First-principles data

formula; space group; method; remark; enthalpy of formation [eV atom⁻¹]
AuPtRhZr; Pmmm, orthorhombic; SCAN; doubtful: it includes the strain energy of another functional's geometry; -0.94
InPt2Al; Cmcm, orthorhombic; r2SCAN; -; -0.76
Au10WMo; C2/m, monoclinic; AM05; doubtful: it includes the strain energy of another functional's geometry; 0.32
Ge2In2Te5; P-3m1, trigonal; HSE06; doubtful: it includes the strain energy of another functional's geometry; -0.21
W5MoNb4Ta2; I4/mmm, tetragonal; r2SCAN+SOC; -; -0.07
CuPN2; I-42d; LDA; doubtful: it includes the strain energy of another functional's geometry; -0.48
CdCaSr4O6; C2/m, monoclinic; r2SCAN; -; -2.71
K2AuH5; I4mm; PBEsol; -; -0.20
MgRb4P2; R-3m, rhombohedral; r2SCAN; -; -0.44
AuAg2Li3F6; C2/m, monoclinic; r2SCAN; -; -2.11
Al3InP3Sb; P3m1, trigonal; PET-OMat-S (machine-learned potential); -; -0.35
AlCuNiZr; F-43m, cubic; HSE06; doubtful: it includes the strain energy of another functional's geometry; -0.53
CoIrRuNb; Pmmm, orthorhombic; PET-OMat-S (machine-learned potential); -; -0.30
ZnPbAs2; R3m; PBEsol; -; 0.03
Au2Mg2Ba; I4/mmm, tetragonal; r2SCAN; -; -0.65
GaHgI; P3m1, trigonal; TM; doubtful: it includes the strain energy of another functional's geometry; -0.19
AlW; I41/amd, tetragonal; AM05; -; -0.03
RhRu3; P63/mmc, hexagonal; PET-OMat-S (machine-learned potential); -; 0.01
Ca3La3Rh3PdPt2; C2; PBEsol; doubtful: it relaxed to a cell whose proportions differ from the given one's by over 8%; -0.70
MoZrSe4; Pmmn, orthorhombic; BEEF-vdW; -; -0.81
CaAl2SiSn; P3m1, trigonal; LDA; -; -0.29
TlKSrO2; C2/m, monoclinic; vdW-DF-C09; -; -1.98
Y6N3S2O; C2/m, monoclinic; r2SCAN+rVV10; -; -2.31
NiRaBr6; R-3m, rhombohedral; SOGGA; -; -1.06
indium orthoniobate; Cmcm, orthorhombic; SCAN; doubtful: it includes the strain energy of another functional's geometry; -2.30
Zr3STe3Se2; P1, triclinic; HSE06+D3(BJ); -; -1.33
SnGe3Se4; Pm, monoclinic; rVV10; -; -0.31
PdSrO3; P6322, hexagonal; r2SCAN+D3(BJ); -; -1.65
Ba3SrIn4N4; I4mm; r2SCAN+SOC; -; -0.52
PdZrTiHf; P4mm, tetragonal; PBEsol; -; -0.33
Pt2Ti; Cmcm, orthorhombic; OFR2; doubtful: it includes the strain energy of another functional's geometry; -0.89
Ba2CuAu; R3m; r2SCAN+SOC; -; -0.41